DFT results

PBE run on Zn5In [R32], Al substituting for Zn (9-fold site), 1 in 20 (remark: doubtful) finished: mean density of states in a window of roughly ±0.4 eV centred on EF = 0.266 states/eV per atom
rev-vdW-DF2 run on ScAl5N6 [R3], neutral nitrogen vacancy defect (site 1 of 4), relative to the pure elements, supercell of 24 atoms (remark: doubtful: it includes the strain energy of another functional's geometry) finished: energy of formation = 5.98 eV
PBE run on SnGe2S3(11-20) surface [P3m1], 5.8 Å slab (remark: doubtful: it includes the strain energy of another functional's geometry) finished: specific surface energy = 0.27 J/m^2
LAK run on Co [Fm-3m], substitutional ruthenium, 3.7% Ru-doped finished: mean density of states in a window of roughly ±0.4 eV centred on EF = 0.624 states/eV per atom, spin polarization around the Fermi energy = -61.36 %, net μ_spin per cell = 50.82 μ_B, largest single-site spin moment (m_max) = 1.990 μ_B